According to r2SCAN, Sr2CaY2Fe2Nb2As2N6S (I4/mmm) has a bulk elastic modulus of 98 GPa.
According to r2SCAN+U, iron antimonate (I41md) has a theoretical min. direct gap of 2.00 eV.